{"formula": "YFeF6", "sg": "C2/m", "xc": "r²SCAN+U+rVV10", "net magnetic moment μ [μB/atom]": 0.00}
{"formula": "YCoC", "sg": "P42/mmc", "xc": "r2SCAN", "net magnetic moment μ [μB/atom]": 0.00}
{"formula": "cubic perovskite EuH3Pd", "xc": "r2SCAN", "net magnetic moment μ [μB/atom]": 1.39}
{"formula": "tetragonal copper iron selenide", "sg": "P-42m, #111", "xc": "r2SCAN", "net magnetic moment μ [μB/atom]": 0.00}
{"formula": "orthorhombic Fe2HfSi2", "sg": "Pbcm, #57", "xc": "r2SCAN", "net magnetic moment μ [μB/atom]": 0.00}
{"formula": "CoHfCl6", "sg": "C2/c", "xc": "r²SCAN+U+rVV10", "net magnetic moment μ [μB/atom]": 0.00}
{"formula": "Mn3Sb4(N2H4)2(OH)2S8", "sg": "P-1", "xc": "r²SCAN+rVV10", "net magnetic moment μ [μB/atom]": 0.00}
{"formula": "monoclinic Mg2NiO3", "sg": "C2/m, #12", "xc": "r²SCAN+U", "net magnetic moment μ [μB/atom]": 0.00}
{"formula": "monoclinic F7IrTl3", "sg": "Cm, #8", "xc": "r²SCAN+rVV10", "net magnetic moment μ [μB/atom]": 0.00}
{"formula": "triclinic C10H16Cl4CuN2", "sg": "P1, #1", "xc": "r²SCAN+rVV10", "net magnetic moment μ [μB/atom]": 0.03}
{"formula": "monoclinic Ba5O14V5", "sg": "C2/m, #12", "xc": "r²SCAN+U", "net magnetic moment μ [μB/atom]": 0.29}
{"formula": "orthorhombic CuO2Sr", "xc": "r2SCAN", "net magnetic moment μ [μB/atom]": 0.00}